DFT results

- LaYTa₂O₈ (#13), 2 + 2 superlattice: GGA-PBEsol volume 13 Å³/atom
- Sr₂FeCuO₄ (#12), 2 + 2 superlattice: MACE-MPA-0 (machine-learned potential) (remark: not the ground state; doubtful: it relaxed to a cell whose proportions differ from the given one's by over 8%) volume 15 Å³/atom
- FeN2 (Pnnm): HSE volume 7 Å³/atom
- Hg₂SnGeP₄ (#82): r²SCAN volume 24 Å³/atom
- MgCdTeSe (Cm), 2 + 2 superlattice: r²SCAN volume 25 Å³/atom
- TaSeS (#156), 3 + 3 superlattice: rev-vdW-DF2 volume 21 Å³/atom
- ZrPdGa (P63/mmc): PET-OMAD-S (machine-learned potential) volume 17 Å³/atom
- Hf2MnIr (Fm-3m): GGA-PBEsol volume 16 Å³/atom
- SrAuSi (P-6m2): GGA-PBEsol volume 24 Å³/atom
- ZrCuGeP (#129): GGA-PBEsol volume 15 Å³/atom
- NbNi₂ (#227): SevenNet-l3i5 (machine-learned potential) volume 13 Å³/atom
- ZrNiGe (#62): GGA-PBEsol volume 15 Å³/atom
- HfAuIn (F-43m): WC volume 22 Å³/atom
- SrLaCuSTe₂ (#63): r²SCAN volume 28 Å³/atom
- LaYAu₂O₄ (#187), 2 + 2 superlattice: GGA-PBEsol volume 18 Å³/atom
- FeCoPt₂Ni₂ (#187), 1 + 1 superlattice: GGA-PBEsol volume 12 Å³/atom
- AgIn₃SbAsSe₂ (#25), 1 + 1 superlattice: PET-OMAD-S (machine-learned potential) volume 29 Å³/atom
- Cs₂TeSeS₄ (#1): GGA-PBEsol volume 33 Å³/atom
- FeCo2Ir2ZnGa2 (P4mm), 1 + 1 superlattice: DFT-LDA volume 12 Å³/atom
- FeCo₂Pt₂Pd₃ (#129), 2 + 2 superlattice: EAM (force field) volume 14 Å³/atom
- Ti2MgZnGa2 (P-6m2), 1 + 1 superlattice: r²SCAN+D3(BJ)-ATM volume 16 Å³/atom
- CsRbBr₂Cl₄ (#166), 1 + 1 superlattice: HSE volume 34 Å³/atom
- HfNbSe₂Te₂ (#156): r²SCAN+rVV10 volume 26 Å³/atom
- HfCoPdIn (#129): PET-OMat-S (machine-learned potential) volume 17 Å³/atom
- Th₂CuAgAs₂O₂ (#115): GGA-PBEsol volume 17 Å³/atom
- PtSiGe (#129), 1 + 1 superlattice: r²SCAN volume 17 Å³/atom
- Sr₂Ag₂Bi₂Se₃S₃ (#2), 2 + 2 superlattice: HSE volume 26 Å³/atom
- SnSeS (P-3m1), 2 + 2 superlattice: rVV10 volume 25 Å³/atom
- Y₂Hf₄C₃N₃ (#13), 2 + 2 superlattice: PET-OMat-S (machine-learned potential) volume 13 Å³/atom
- Ge2AsP (Aem2), 4 + 4 superlattice: SOGGA volume 18 Å³/atom
- CaPdAlGe (#160): r²SCAN volume 21 Å³/atom
- HfZrInN (#13), 2 + 2 superlattice: r²SCAN volume 17 Å³/atom